Simulation summary

| Formula | Symmetry | Theory | PBEsol-1/2 band gap [eV] |
|---|---|---|---|
| cubic ordered In0.75Al0.25As | #215 | PBEsol-1/2 | 1.34 |